According to r2SCAN, Ti substituting for Ru at the coincidence interface of RuAl(110) with Ti-terminated TiN(111) (substituting on the most open Ru site, one solute atom per 1.64 nm², matched at 13:21 surface cells, rotated by 11.3°, TiN strained by 1.7% and -1.2%) (remark: not checked against measurements; an idealized interface, with no sites tried inside the TiN) has an E$_{seg}$ relative to a substitutional site in bulk RuAl (negative if bound) of 0.62 eV.

At the PBEsol level, S migration by the interstitial mechanism in HfO2 (Pca21) (path: the lowest for long-range travel along one line, charge -2) (remark: a rival form or path lies close; not checked against measurements) shows a lowest principal value of the elastic dipole difference, saddle point minus orientation-averaged ground state (positive = expansive) of -9.8 eV, an intermediate principal value of the saddle-point elastic dipole tensor relative to the orientation-averaged ground state (positive = expansive) of 0.3 eV and a max. principal value of the migration dipole tensor, transition state minus orientational average of the ground state (> 0 for expansion) of 7.3 eV.

At the binary-encounter-Bethe (BEB) theory on Hartree-Fock orbitals with an ωB97M-V threshold level, gaseous GaCl(NH2)2 (name: diamidochlorogallium) (remark: not checked against measurements) shows a 70 eV total electron ionisation (EI) cross-section of 10.7 Å², a 100 eV total electron ionisation (EI) cross-section of 10.6 Å², a 200 eV total electron ionisation (EI) cross-section of 8.63 Å², a 500 eV total electron ionisation (EI) cross-section of 5.30 Å² and a 1000 eV total electron ionisation (EI) cross-section of 3.31 Å².

At the ωB97M-V//r2SCAN+rVV10 level, the reaction O-H* + HfI4 → O-HfI3* + HI at a full inhibitor layer of butylphosphonic acid (bound by BuPO3H2 + OH* → PC4H10O3* + H2O; 3.4 per nm²) on amorphous SiO$_{2}$ with 4.1×10¹⁴ OH/cm² (1.45 nm² cell) (remark: not checked against measurements; one patch of a glass that a learned potential made; the separated products may be too high; the slab has a lower form) shows a reaction energy to the fully separated products, referenced to the separated reactants of -0.18 eV.